First-principles data

amorphous mixed oxide of indium, gallium and zinc in the atomic proportions 2:2:1, O atom (bonded to 1 In and 2 Ga at 1.88 to 2.19 Å), defect-free, quenched sample 6 by LAK on r2SCAN geometries (remark: such values missed their lab check; a learned potential made the glass) -> C_Q (e²qQ/h) of ¹⁷O 3.33 MHz
amorphous In-Ga-Zn oxide (In:Ga:Zn = 3:1:2), O atom (bonded to 3 In and 1 Zn; 3.77 Å from the defect) at an O vacancy holding two H (charge +2; as one H on metal and a hydroxyl; the missing O was bonded to 2 In and 1 Ga; nearest metals Ga at 1.8 Å, In at 2.2 Å, In at 2.4 Å, Ga at 3.4 Å and Zn at 3.5 Å) by LAK on r2SCAN geometries (remark: such values missed their lab check; a learned potential made the glass; the sign means little, as η is near 1) -> C_Q (e²qQ/h) of ¹⁷O -2.87 MHz
amorphous mixed oxide of indium, gallium and zinc in the atomic proportions 10:1:1, O atom (bonded to 3 In and 1 Zn; 3.20 Å from the defect) at interstitial H (charge -1; as a hydroxyl; nearest metals In at 2.6 Å, Zn at 2.6 Å, In at 2.7 Å, In at 2.8 Å and Zn at 2.9 Å) by HSE06 on r2SCAN geometries (remark: such values missed their lab check; a learned potential made the glass; it may ionize in a larger cell; metals trap two of the electrons, and in HSE06 such forms are almost never as stable as charge +1) -> C_Q (e²qQ/h) of ¹⁷O 3.39 MHz
amorphous InGaZnO4, O atom (bonded to 1 In and 2 Ga; 3.51 Å from the defect) at an O vacancy holding one H (charge +1; as H on metal; the missing O was bonded to 1 In, 1 Ga and 2 Zn; nearest metals Ga at 1.9 Å, In at 2.3 Å, Zn at 2.6 Å, Zn at 3.1 Å and In at 3.6 Å) by HSE06 on r2SCAN geometries (remark: such values missed their lab check; a learned potential made the glass; includes a lasting rearrangement of the glass) -> C_Q (e²qQ/h) of ¹⁷O 3.53 MHz
amorphous Ga2O3, O atom (bonded to 3 Ga; 2.51 Å from the defect) at an O vacancy holding one H (charge +1; as H on metal; the missing O was bonded to 3 Ga; nearest metals Ga at 1.7 Å, Ga at 2.0 Å, Ga at 2.0 Å, Ga at 2.9 Å and Ga at 3.1 Å) by r²SCAN (remark: such values missed their lab check; a learned potential made the glass) -> C_Q (e²qQ/h) of ¹⁷O 6.79 MHz, asymmetry parameter of the nuclear quadrupole interaction 0.23
amorphous InGaO_x (In/Ga = 2/1), O atom (bonded to 2 In and 1 Ga at 1.88 to 2.14 Å), defect-free, quenched sample 2 by r²SCAN (remark: such values missed their lab check; a learned potential made the glass) -> C_Q (e²qQ/h) of ¹⁷O 5.98 MHz, asymmetry parameter of the nuclear quadrupole interaction 0.28
amorphous mixed oxide of indium, gallium and zinc in the atomic proportions 4:2:3, O atom (bonded to 3 In and 1 Zn at 2.03 to 2.31 Å), defect-free, quenched sample 2 by r2SCAN with semicore states (remark: such values missed their lab check; a learned potential made the glass) -> C_Q (e²qQ/h) of ¹⁷O -2.39 MHz
amorphous mixed oxide of indium, gallium and zinc in the atomic proportions 1:1:2, O atom (bonded to 1 In, 1 Ga and 1 Zn; 2.87 Å from the defect) at an O vacancy (charge 0; the missing O was bonded to 2 Ga and 1 Zn; nearest metals Ga at 1.6 Å, Ga at 1.6 Å, Zn at 2.4 Å, Zn at 3.2 Å and Zn at 3.6 Å) by HSE06 on r2SCAN geometries (remark: such values missed their lab check; a learned potential made the glass) -> C_Q (e²qQ/h) of ¹⁷O -3.28 MHz
amorphous In-Zn oxide (In:Zn = 1:1), O atom (bonded to 2 In and 2 Zn at 2.02 to 2.17 Å), defect-free, quenched sample 1 by LAK on r2SCAN geometries (remark: such values missed their lab check; a learned potential made the glass) -> C_Q (e²qQ/h) of ¹⁷O -2.46 MHz
amorphous mixed oxide of indium, gallium and zinc in the atomic proportions 2:1:1, O atom (bonded to 2 In and 2 Ga; 2.95 Å from the defect) at an O vacancy (charge 0; the missing O was bonded to 2 Ga and 1 Zn; nearest metals Ga at 1.4 Å, Ga at 1.5 Å, Zn at 2.1 Å, Ga at 2.8 Å and Ga at 3.7 Å) by LAK on r2SCAN geometries (remark: such values missed their lab check; a learned potential made the glass) -> C_Q (e²qQ/h) of ¹⁷O 1.36 MHz
amorphous InGaO_x (In/Ga = 3/1), O atom (bonded to 3 In and 1 Ga at 1.91 to 2.36 Å), defect-free, quenched sample 1 by r2SCAN with semicore states (remark: such values missed their lab check; a learned potential made the glass) -> C_Q (e²qQ/h) of ¹⁷O 3.61 MHz
amorphous mixed oxide of indium, gallium and zinc in the atomic proportions 5:1:3, O atom (bonded to 3 In and 1 Zn at 1.99 to 2.28 Å) (the lower in coupling of 2 such), defect-free, quenched sample 3 by HSE06 on r2SCAN geometries (remark: such values missed their lab check; a learned potential made the glass) -> C_Q (e²qQ/h) of ¹⁷O -2.80 MHz
amorphous mixed oxide of indium, gallium and zinc in the atomic proportions 2:1:2, O atom (bonded to 1 In and 3 Zn; 3.12 Å from the defect) at an O vacancy holding one H (charge +1; as H on metal; the missing O was bonded to 1 In, 1 Ga and 2 Zn; nearest metals Zn at 2.0 Å, Zn at 2.0 Å, Ga at 2.2 Å, In at 2.9 Å and Zn at 3.1 Å) by r²SCAN (remark: such values missed their lab check; a learned potential made the glass; includes a lasting rearrangement of the glass) -> C_Q (e²qQ/h) of ¹⁷O -1.41 MHz, asymmetry parameter of the nuclear quadrupole interaction 0.55
amorphous In-Zn oxide (In:Zn = 1:5), O atom (bonded to 1 In and 3 Zn at 1.94 to 2.20 Å), defect-free, quenched sample 1 by r²SCAN (remark: such values missed their lab check; a learned potential made the glass) -> C_Q (e²qQ/h) of ¹⁷O -2.64 MHz, asymmetry parameter of the nuclear quadrupole interaction 0.71
amorphous In2O3, O atom (bonded to 4 In; 3.09 Å from the defect) at an O vacancy holding one H (charge +1; as H on metal; the missing O was bonded to 4 In; nearest metals In at 1.9 Å, In at 2.2 Å, In at 2.3 Å, In at 2.5 Å and In at 3.7 Å) by LAK on r2SCAN geometries (remark: such values missed their lab check; a learned potential made the glass) -> C_Q (e²qQ/h) of ¹⁷O -2.35 MHz
amorphous In-Ga-Zn oxide (In:Ga:Zn = 1:3:2), O atom (bonded to 3 Ga; 3.05 Å from the defect) at an O vacancy (charge 0; the missing O was bonded to 2 In and 1 Ga; nearest metals Ga at 1.6 Å, In at 1.7 Å, In at 2.2 Å, Zn at 2.7 Å and Ga at 2.7 Å) by r²SCAN (remark: such values missed their lab check; a learned potential made the glass) -> C_Q (e²qQ/h) of ¹⁷O 4.92 MHz, asymmetry parameter of the nuclear quadrupole interaction 0.02